DFT results

[r2SCAN] Ca2Cu4AgGe3 (#115): average atomic basin volume of calcium from Bader analysis = 13.8 Å3, average atomic basin volume of copper from Bader analysis = 16.0 Å3, average atomic basin volume of silver from Bader analysis = 20.2 Å3, average atomic basin volume of germanium from Bader analysis = 21.5 Å3
[r2SCAN+rVV10] Ca2InBr5 (Cmcm): average atomic basin volume of calcium from Bader analysis = 13.7 Å3, average atomic basin volume of indium from Bader analysis = 33.7 Å3, average atomic basin volume of bromine from Bader analysis = 39.9 Å3
[r2SCAN+rVV10] C18H14Cl4N2O6 (#2): average atomic basin volume of carbon from Bader analysis = 9.4 Å3, average atomic basin volume of hydrogen from Bader analysis = 3.9 Å3, average atomic basin volume of oxygen from Bader analysis = 17.8 Å3, average atomic basin volume of nitrogen from Bader analysis = 13.5 Å3, average atomic basin volume of chlorine from Bader analysis = 28.4 Å3
[r2SCAN] SrZrSi3O9 (#188): average atomic basin volume of strontium from Bader analysis = 19.2 Å3, average atomic basin volume of zirconium from Bader analysis = 10.0 Å3, average atomic basin volume of silicon from Bader analysis = 2.8 Å3, average atomic basin volume of oxygen from Bader analysis = 16.7 Å3
[r2SCAN+rVV10] Cs2Mn3Te4 (#72): average atomic basin volume of cesium from Bader analysis = 38.4 Å3, average atomic basin volume of manganese from Bader analysis = 16.3 Å3, average atomic basin volume of tellurium from Bader analysis = 46.8 Å3
[r2SCAN+rVV10] K2CuAs (#63): average atomic basin volume of potassium from Bader analysis = 22.5 Å3, average atomic basin volume of copper from Bader analysis = 24.4 Å3, average atomic basin volume of arsenic from Bader analysis = 39.0 Å3
[r2SCAN+rVV10] Sn5BiSb4 (I4/mmm): average atomic basin volume of tin from Bader analysis = 26.0 Å3, average atomic basin volume of bismuth from Bader analysis = 32.1 Å3, average atomic basin volume of antimony from Bader analysis = 31.8 Å3
[r2SCAN+rVV10] Y4Sb2AsTe (#10): average atomic basin volume of yttrium from Bader analysis = 16.6 Å3, average atomic basin volume of antimony from Bader analysis = 41.2 Å3, average atomic basin volume of arsenic from Bader analysis = 36.2 Å3, average atomic basin volume of tellurium from Bader analysis = 39.8 Å3
[r2SCAN] SrCuH3 (#36): average atomic basin volume of strontium from Bader analysis = 19.3 Å3, average atomic basin volume of copper from Bader analysis = 15.9 Å3, average atomic basin volume of hydrogen from Bader analysis = 8.8 Å3
[r2SCAN+rVV10] CsS3 (#2): average atomic basin volume of cesium from Bader analysis = 37.0 Å3, average atomic basin volume of sulfur from Bader analysis = 27.9 Å3
[r2SCAN+rVV10] MgGeF4 (#5): average atomic basin volume of magnesium from Bader analysis = 4.5 Å3, average atomic basin volume of germanium from Bader analysis = 19.1 Å3, average atomic basin volume of fluorine from Bader analysis = 14.6 Å3
[r2SCAN] Li2CeN2 (#164): average atomic basin volume of lithium from Bader analysis = 3.3 Å3, average atomic basin volume of cerium from Bader analysis = 16.6 Å3, average atomic basin volume of nitrogen from Bader analysis = 18.5 Å3
[r2SCAN+U+rVV10] CsK2MnCl8 (#10): average atomic basin volume of cesium from Bader analysis = 37.1 Å3, average atomic basin volume of potassium from Bader analysis = 19.5 Å3, average atomic basin volume of manganese from Bader analysis = 8.3 Å3, average atomic basin volume of chlorine from Bader analysis = 29.2 Å3
[r2SCAN] Ta6V3Fe3C2 (#44): average atomic basin volume of tantalum from Bader analysis = 15.1 Å3, average atomic basin volume of vanadium from Bader analysis = 11.7 Å3, average atomic basin volume of iron from Bader analysis = 14.8 Å3, average atomic basin volume of carbon from Bader analysis = 11.1 Å3
[r2SCAN] Ta4Mo (#139): average atomic basin volume of tantalum from Bader analysis = 17.3 Å3, average atomic basin volume of molybdenum from Bader analysis = 18.0 Å3
[r2SCAN+rVV10] elemental antimony (Sb) (#64): average atomic basin volume of antimony from Bader analysis = 31.9 Å3